{"formula": "NbTaSrLi2O7", "sg": "Cmmm, No. 65", "xc": "DFT-PBEsol", "lattice parameter along the a axis [angstrom]": 5.583, "b-axis length [angstrom]": 18.07, "lattice constant c [angstrom]": 5.583, "theoretical density [g/cm3]": 5.746, "average nearest-neighbor distance [angstrom]": 2.028}
{"formula": "ordered Mg0.5Zn0.5Se", "sg": "P3m1, No. 156", "case": "under uniaxial strain of +0.5% in the [1-100] direction", "xc": "DFT-PBE", "lattice parameter along the a axis [angstrom]": 4.160, "lattice constant c [angstrom]": 6.779, "theoretical density [g/cm3]": 4.061, "average nearest-neighbor distance [angstrom]": 2.513, "minimum first-shell distance around Se [angstrom]": 2.486, "maximum first-shell bond length around selenium [angstrom]": 2.609}
{"formula": "SnNiO3", "sg": "R-3, No. 148", "xc": "PBE+U", "lattice parameter along the a axis [angstrom]": 5.314, "lattice constant c [angstrom]": 14.16}
{"formula": "Pt3GdGe", "sg": "P4/nmm, No. 129", "xc": "PBE+U", "lattice parameter along the a axis [angstrom]": 5.750, "lattice constant c [angstrom]": 5.709}
{"formula": "Ga4Te2SeS", "sg": "P3m1, No. 156", "case": "P3m1-ordered, unlike-pair fraction 0%", "xc": "PBE+D3(BJ)", "lattice parameter along the a axis [angstrom]": 3.892, "lattice constant c [angstrom]": 16.04, "theoretical density [g/cm3]": 5.091, "average nearest-neighbor distance [angstrom]": 2.496}
{"formula": "NbFeBa2O6", "sg": "P4/mmm, No. 123", "case": "(110) biaxial strain, ε = -1.6%", "xc": "DFT-PBEsol", "lattice parameter along the a axis [angstrom]": 3.979, "lattice constant c [angstrom]": 8.110, "theoretical density [g/cm3]": 6.720, "average nearest-neighbor distance [angstrom]": 2.125, "minimum first-shell distance around Ba [angstrom]": 2.728, "maximum first-shell bond length around barium [angstrom]": 2.957}
{"formula": "PbZn3Se2Te2", "sg": "Cm", "case": "-2.4% biaxial strain in the (010) plane", "xc": "DFT-PBEsol", "lattice parameter along the a axis [angstrom]": 15.12, "b-axis length [angstrom]": 4.262, "lattice constant c [angstrom]": 7.059, "theoretical density [g/cm3]": 6.296, "average nearest-neighbor distance [angstrom]": 2.538, "minimum first-shell distance around Se [angstrom]": 2.408}
{"formula": "Sn2Ge2S7Se", "sg": "P3m1, No. 156", "xc": "rev-vdW-DF2", "lattice parameter along the a axis [angstrom]": 3.583, "lattice constant c [angstrom]": 23.48, "theoretical density [g/cm3]": 4.364, "average nearest-neighbor distance [angstrom]": 2.531}